DFT results

Within DD-PBE0, interstitial H in loosely packed, low-density amorphous InGaZnO4 (5.24 g/cm³) (mean over samples) (remark: a learned potential made the glass; not checked against measurements) is found to have a transition level below conduction band (+1/-1, between each charge's most stable site, counting only the hydride at -1) of -0.15 eV.